Computed values

Al2Ga4P3As3 (P1) by PET-MAD-S 1.6 (machine-learned potential) => compression modulus 72 GPa
CoNiAl2 (P21) by PET-OMat-S (machine-learned potential) => compression modulus 154 GPa
tiemannite (mercuric selenide) by PBE+D4 => compression modulus 48 GPa [experiment: bulk modulus = 48.3 GPa]
Al4InP3Sb2 (Cm) by PET-MAD-S 1.6 (machine-learned potential) => compression modulus 63 GPa
InAlS$_3$ (R3c, #161) by DFT (r2SCAN) => compression modulus 91 GPa
SnSi4C3Ge2 (R3m) by SevenNet-0 (machine-learned potential) => compression modulus 117 GPa
MnNiTiO$_4$ (Imma, #74) by SevenNet-0 (machine-learned potential) (remark: not the ground state) => compression modulus 152 GPa
TiTaAl$_4$ (Amm2, #38) by PET-OMat-S (machine-learned potential) => compression modulus 119 GPa